When trigonal Zn₂Mg₅Se₇ (P3m1) is calculated with r2SCAN+rVV10, the density ρ is 4.49 g/cm³, the decomposition energy (negative if stable) is 65 meV per atom and the cohesion energy is 3.46 eV atom⁻¹. We ran r2SCAN meta-GGA on orthorhombic GaHgAsCl₂ (Fddd) and found that its density ρ is 4.98 g/cm³, its decomposition energy (negative if stable) is 6 meV per atom and its cohesion energy is 2.57 eV atom⁻¹. When cubic Ca₃GeCl₃ (Pm-3m) is calculated with DFT (PBEsol), the density ρ is 2.66 g/cm³, the decomposition energy (negative if stable) is 117 meV per atom and the density of states at the Fermi energy is 0.53 per eV per atom. We ran r2SCAN+D4 on rhombohedral TiGeTe₃ (R3m) and found that its density ρ is 5.96 g/cm³, its decomposition energy (negative if stable) is 16 meV per atom and its density of states at the Fermi energy is 0.38 per eV per atom. When hexagonal BeLiSb (P6₃mc) is calculated with r2SCAN meta-GGA, the density ρ is 4.50 g/cm³, the decomposition energy (negative if stable) is 15 meV per atom and the cohesion energy is 2.97 eV atom⁻¹. We ran r2SCAN meta-GGA on triclinic ZrHf₃O₈ (P1) and found that its density ρ is 9.33 g/cm³, its decomposition energy (negative if stable) is 20 meV per atom and its cohesion energy is 7.73 eV atom⁻¹. We ran r2SCAN+rVV10 on rhombohedral Ta₃N₂ (R-3m) and found that its density ρ is 15.54 g/cm³, its cohesion energy is 7.90 eV atom⁻¹ and its density of states at the Fermi energy is 0.411 per eV per atom. When cubic PdLiH₃ (Pm-3m) is calculated with DFT (PBEsol), the density ρ is 4.64 g/cm³, the decomposition energy (negative if stable) is 11 meV per atom and the density of states at the Fermi energy is 0.11 per eV per atom. When Al2SnO5 (Cm) is calculated with r2SCAN meta-GGA, the density ρ is 4.32 g/cm³, the decomposition energy (negative if stable) is 101 meV per atom and the cohesion energy is 5.73 eV atom⁻¹. When monoclinic Nb₃La₃Sr₂O₁₄ (C2) is calculated with r2SCAN meta-GGA, the density ρ is 5.68 g/cm³, the decomposition energy (negative if stable) is 24 meV per atom and the cohesion energy is 6.74 eV atom⁻¹. When cubic W₂PbO₆ (Fm-3m) is calculated with r2SCAN meta-GGA, the density ρ is 9.40 g/cm³, the decomposition energy (negative if stable) is 51 meV per atom, the cohesion energy is 6.02 eV atom⁻¹ and the density of states at the Fermi energy is 0.25 per eV per atom. When monoclinic Pb₃As₂O₈ (P2₁/c) is calculated with r2SCAN meta-GGA, the density ρ is 7.46 g/cm³, the decomposition energy (negative if stable) is -65 meV per atom and the cohesion energy is 4.29 eV atom⁻¹. In the lab, it shows a density of 7.8 g/cm³. When orthorhombic SnHfS₃ (Cmc2₁) is calculated with r2SCAN+rVV10, the density ρ is 5.72 g/cm³, the decomposition energy (negative if stable) is 41 meV per atom and the cohesion energy is 5.14 eV atom⁻¹. In the lab, SnHfS3 (orthorhombic, Pnma) shows a density of 5.578 g/cm³ (calculated from X-ray cell). When Rb4Au3Br (Cmcm) is calculated with r2SCAN meta-GGA, the density ρ is 5.55 g/cm³ and the decomposition energy (negative if stable) is 7 meV per atom. We ran r2SCAN+D4 on triclinic Li₂TeO₃ (P-1) and found that its density ρ is 3.94 g/cm³ and its decomposition energy (negative if stable) is -32 meV per atom. When cubic HfO₂ is calculated with r2SCAN meta-GGA, the density ρ is 10.86 g/cm³, the decomposition energy (negative if stable) is 78 meV per atom and the cohesion energy is 7.77 eV atom⁻¹. As measured, it has a density of 10.43 g/cm³ (cubic). As measured, HfO2 (phase not stated) has a cohesive energy of 7.815 eV per atom (heats of formation). We ran r2SCAN meta-GGA on La2YC2 (P-3m1) and found that its density ρ is 5.44 g/cm³, its decomposition energy (negative if stable) is -13 meV per atom, its cohesion energy is 5.77 eV atom⁻¹ and its density of states at the Fermi energy is 0.35 per eV per atom. We ran r2SCAN+U on γ-NiB₄O₇ and found that its density ρ is 3.89 g/cm³ and its decomposition energy (negative if stable) is -5 meV per atom. We ran r2SCAN meta-GGA on orthorhombic Ir₄NiW₅ (Pmma) and found that its density ρ is 19.96 g/cm³, its decomposition energy (negative if stable) is 30 meV per atom, its cohesion energy is 7.52 eV atom⁻¹ and its density of states at the Fermi energy is 0.52 per eV per atom. When Li3PbSb3Te7 (R3) is calculated with r2SCAN meta-GGA, the density ρ is 5.89 g/cm³, the decomposition energy (negative if stable) is 22 meV per atom and the cohesion energy is 2.72 eV atom⁻¹. When rhombohedral Mg₃ZnO₈ (R-3) is calculated with r2SCAN meta-GGA, the density ρ is 3.89 g/cm³, the decomposition energy (negative if stable) is 144 meV per atom and the cohesion energy is 4.07 eV atom⁻¹. When cubic Tb₇P₂S₆ (Fm-3m) is calculated with r2SCAN meta-GGA, the density ρ is 6.52 g/cm³, the decomposition energy (negative if stable) is -11 meV per atom and the density of states at the Fermi energy is 0.27 per eV per atom. We ran r2SCAN meta-GGA on tetragonal VNb₂HfC₃N (P4/mmm) and found that its density ρ is 8.75 g/cm³, its cohesion energy is 7.35 eV atom⁻¹ and its density of states at the Fermi energy is 0.369 per eV per atom. When tetragonal K₂N₄O₃ (P-42₁m) is calculated with r2SCAN+rVV10, the density ρ is 2.26 g/cm³, the decomposition energy (negative if stable) is 80 meV per atom and the cohesion energy is 4.00 eV atom⁻¹.